Q: What does MACE-MPA-0 (machine-learned potential) give for SnSi4O9 (C2)?
A: The atomic volume is 11.5 Å^3/atom.